| crystal | symmetry | theory | calculated band gap [eV] | experiment |
|---|---|---|---|---|
| CCo2GeSnY2 | Cm | HSE06 | 0.00 | - |
| C10H16Br2N2O2S | P-1 | HSE06 | 4.80 | - |
| Ra2LuPuO6 | Fm-3m | HSE06 | 3.02 | - |
| gold | I4/mmm | r²SCAN | 0.00 | Au (phase not stated): band gap = 0 eV (a metal, no gap) |
| RbK2AcF6 | C2/m | r²SCAN | 6.15 | - |
| ordered Rb0.5K0.5ScS2 | P-6m2 | HSE06 | 2.84 | - |
| ordered Rb0.5Na0.5LaBr4 | P2/m | HSE06 | 4.76 | - |
| AlCrRuV | F-43m | r²SCAN | 0.00 | - |